According to LAK ΔSCF on r2SCAN geometries, an O atom (neighbours Ga at 1.84 Å (which has 4 O), Zn at 2.02 Å (4 O), In at 2.11 Å (5 O); 3.22 Å from the defect) at an O vacancy (charge +2; the missing O was bonded to 4 Zn; nearest metals Zn at 2.3 Å, Zn at 2.4 Å, Zn at 2.4 Å, Zn at 3.3 Å and Zn at 3.4 Å) in InGaZnO₄ in the amorphous phase (remark: not checked against measurements; a learned potential made the glass; without the cell's charged background, about 0.2 eV higher per unit of positive charge) has an O 1s XPS binding energy shift vs. the mean over O atoms in the defect-free film of -0.10 eV. At the HSE06 ΔSCF on r2SCAN geometries level, an O atom (neighbours Ga at 1.79 Å (which has 4 O), Zn at 1.94 Å (5 O), Ga at 1.97 Å (6 O)) in amorphous Ga-Zn-O with Ga:Zn = 5:1 (quenched sample no. 3, free of defects) (remark: not checked against measurements; a learned potential made the glass) shows an O 1s XPS binding energy shift vs. the mean over O atoms in the defect-free film of -0.32 eV. According to r2SCAN ΔSCF, an O atom (neighbours Ga at 1.88 Å (which has 4 O), Zn at 1.98 Å (4 O), Zn at 2.15 Å (5 O), In at 2.23 Å (6 O)) in amorphous In-Ga-Zn oxide (In:Ga:Zn = 2:1:1) (defect-free, quenched sample 8) (remark: not checked against measurements; a learned potential made the glass) has an O 1s XPS binding energy shift vs. the mean over O atoms in the defect-free film of -0.27 eV.